Calculated properties

formula  symmetry  system  method  remark  result
SrPdCuAsSb  P4/nmm, no. 129  (100) surface plane, 9.0 Å thin film  HSE06 hybrid DFT  doubtful  DOS near E_F (about ±0.2 eV) 0.273 states/eV per atom
Ge3Te4  -  (001)-cut slab, with a thickness of about 12 Å  HSE06 hybrid DFT  -  DOS near E_F (about ±0.2 eV) 0.255 states/eV per atom
YScCu  -  (110)-cut slab, film thickness ~12 Å, plane indexed on the ordered lattice, Zn replacing the outermost Cu atoms  GGA-PBEsol  -  DOS near E_F (about ±0.2 eV) 1.465 states/eV per atom
Fe6Co  I4/mmm, no. 139  (001) surface plane, 9.8 Å thin film  r2SCAN meta-GGA  -  DOS near E_F (about ±0.2 eV) 0.543 states/eV per atom; spin polarisation of the electronic states near the Fermi level -47.22 %; maximum spin magnetic moment on a single atom 3.209 μ_B
NbFeNiGa  I-4m2, no. 119  (100) surface plane, 3.8 Å thin film  GGA-PBEsol  -  DOS near E_F (about ±0.2 eV) 0.799 states/eV per atom
Ti4NiZn  P4/mmm  (110) surface, 6.3 Å film  DFT-LDA  -  DOS near E_F (about ±0.2 eV) 1.324 states/eV per atom; spin polarisation of the electronic states near the Fermi level 12.15 %; maximum spin magnetic moment on a single atom 0.872 μ_B
Rh5Ge2Si  Pbam  (100) surface, 8.1 Å film  HSE06 hybrid DFT  -  DOS near E_F (about ±0.2 eV) 0.543 states/eV per atom
purple plague (AuAl2)  -  -  DFT-LDA  -  DOS near E_F (about ±0.2 eV) 0.305 states/eV per atom; mean Fermi velocity ⟨v_F⟩ 10.91 10⁵ m/s
L12 UAl3  -  (111) surface plane, 9.7 Å thin film  DFT-LDA  not the ground state  DOS near E_F (about ±0.2 eV) 1.896 states/eV per atom; spin polarisation of the electronic states near the Fermi level 49.84 %; maximum spin magnetic moment on a single atom 2.066 μ_B
Sc8AgGa2  C2/m  (110) surface, 4.4 Å film  DFT-LDA  -  DOS near E_F (about ±0.2 eV) 1.573 states/eV per atom
Sc3TaNb2C6  C2/m, no. 12  (010) surface plane, 4.8 Å thin film  rev-vdW-DF2  -  DOS near E_F (about ±0.2 eV) 0.521 states/eV per atom
AuAg4  -  (110)-cut slab, thickness ≈ 9 Å, indexed as {210} in the underlying cubic cell, In substituted for the outermost Ag  BEEF-vdW  doubtful  DOS near E_F (about ±0.2 eV) 0.334 states/eV per atom
MgLaYAl  F-43m, no. 216  (110) surface plane, 10.6 Å thin film  GGA-PBEsol  -  DOS near E_F (about ±0.2 eV) 0.869 states/eV per atom
Zr2ZnN  R-3m, no. 166  (11-20) surface plane, 8.1 Å thin film  HISS+SOC  -  DOS near E_F (about ±0.2 eV) 0.396 states/eV per atom
Co2NiAl3  P3m1, no. 156  (11-20) surface plane, 8.1 Å thin film  r2SCAN meta-GGA  -  DOS near E_F (about ±0.2 eV) 0.547 states/eV per atom; spin polarisation of the electronic states near the Fermi level -25.18 %; maximum spin magnetic moment on a single atom 1.921 μ_B
Mn3Au4  I4/mmm, no. 139  (110) surface plane, 11.7 Å thin film  r2SCAN meta-GGA  not the ground state  DOS near E_F (about ±0.2 eV) 0.445 states/eV per atom; spin polarisation of the electronic states near the Fermi level -25.09 %; maximum spin magnetic moment on a single atom 4.403 μ_B
Ba4Sr2Ca3  C2/m, no. 12  (010) surface plane, 9.3 Å thin film  HISS  -  DOS near E_F (about ±0.2 eV) 1.387 states/eV per atom
Nb2NiGe2  C2/m, no. 12  (100) surface plane, 12.8 Å thin film  r2SCAN meta-GGA  -  DOS near E_F (about ±0.2 eV) 0.468 states/eV per atom
La2PtSe  R-3m, no. 166  (11-20) surface plane, 12.4 Å thin film  r2SCAN+SOC  -  DOS near E_F (about ±0.2 eV) 0.572 states/eV per atom
Nb6Ni7 mu phase  -  (10-11) surface plane, 8.2 Å thin film  HSE06 hybrid DFT  -  DOS near E_F (about ±0.2 eV) 0.767 states/eV per atom
ScInO  R-3m, no. 166  (10-11) surface plane, 11.8 Å thin film  r2SCAN meta-GGA  doubtful  DOS near E_F (about ±0.2 eV) 0.248 states/eV per atom
SnAs  I4mm, no. 107  -  LDA+SOC  -  DOS near E_F (about ±0.2 eV) 0.278 states/eV per atom; mean Fermi velocity ⟨v_F⟩ 12.79 10⁵ m/s
LaZnGe2  Cmcm, no. 63  -  GGA-PBEsol  -  DOS near E_F (about ±0.2 eV) 0.355 states/eV per atom
PtZnIn  -  (110)-cut slab, about 11 Å thick, with gallium in place of the outermost indium  MS0  doubtful  DOS near E_F (about ±0.2 eV) 0.444 states/eV per atom